## a-InGaZnO<sub>4</sub> cooled at a rate of 3 × 10¹² K/s, O atom (bonded to 1 In, 1 Ga and 1 Zn; 3.81 Å from the defect) at an O vacancy holding two H (charge +2; as one H on metal and a hydroxyl; the missing O was bonded to 2 In, 1 Ga and 1 Zn; nearest metals Ga at 1.9 Å, Zn at 2.1 Å, In at 2.3 Å, In at 2.5 Å and Zn at 3.3 Å)
HSE06 on r2SCAN geometries results
remark: such values missed their lab check; a learned potential made the glass
¹⁷O NMR quadrupolar coupling parameter C_Q: -3.44 MHz